[HSE12s] monoclinic IrPd3Ge2Si2 [Pm, No. 6], Bi incorporated on the Ge sublattice (Bi_{Ge}) (site 1 of 2), substituted fraction x = 1/8: density of states within about 0.4 eV of the Fermi level = 0.214 states/eV per atom
[r²SCAN+rVV10] fct CoPt, Mn incorporated on the Pt sublattice (Mn_{Pt}), dopant: Mn, 25%: density of states within about 0.4 eV of the Fermi level = 0.583 states/eV per atom, spin polarisation near the Fermi level = -52.61 %, net spin moment of the cell = 13.28 μB, largest spin moment on one atom = 3.883 μB
[DFT-r2SCAN] MoSi2-type Au2Al [I4/mmm, No. 139], Cr incorporated on the Al sublattice (Cr_{Al}), substituted fraction x = 1/9: density of states within about 0.4 eV of the Fermi level = 0.265 states/eV per atom, spin polarisation near the Fermi level = 14.13 %, net spin moment of the cell = 3.502 μB, largest spin moment on one atom = 3.655 μB
[DFT-HSE06] monoclinic SrIrZnO5 (strontium iridium zinc oxide) [C2/c, No. 15], neutral antisite Ir on the Zn sublattice (Ir_{Zn}), 32 atoms/cell: density of states within about 0.4 eV of the Fermi level = 0.072 states/eV per atom, spin polarisation near the Fermi level = -97.51 %, net spin moment of the cell = 9 μB, largest spin moment on one atom = 1.149 μB
[DFT-HSE06] orthorhombic intermetallic W3MoRu12 [Pmm2, No. 25], neutral interstitial B atom (B_{i}), 32 atoms/cell: density of states within about 0.4 eV of the Fermi level = 0.678 states/eV per atom
[r²SCAN+SOC] cubic Ti3Ge (titanium germanide) [Pm-3n, No. 223], neutral antisite Ti on the Ge sublattice (Ti_{Ge}), 32 atoms/cell: density of states within about 0.4 eV of the Fermi level = 1.263 states/eV per atom
[r²SCAN+SOC] tetragonal intermetallic Au5In [P4/mmm, No. 123], Pb incorporated on the In sublattice (Pb_{In}), substituted fraction x = 1/4: density of states within about 0.4 eV of the Fermi level = 0.328 states/eV per atom
[DFT (LDA)] PdAg3 [P63/mmc]: density of states within about 0.4 eV of the Fermi level = 0.289 states/eV per atom
[DFT-r2SCAN] orthorhombic Y3SnTe2 (yttrium tin telluride) [Immm, No. 71], I incorporated on the Te sublattice (I_{Te}), dopant: I, 25%: density of states within about 0.4 eV of the Fermi level = 0.432 states/eV per atom
[DFT-HSE06] fluorite-type PtAl2 [Fm-3m], Zn substituting for Pt, 25% Zn: density of states within about 0.4 eV of the Fermi level = 0.308 states/eV per atom
[r²SCAN+SOC] Y2Ir3Ga [P63/mmc], Si substituting for Ga, 1 in 6: density of states within about 0.4 eV of the Fermi level = 0.604 states/eV per atom
[BEEF-vdW] hexagonal intermetallic NbNi2 [P6_3/mmc, No. 194]: density of states within about 0.4 eV of the Fermi level = 1.379 states/eV per atom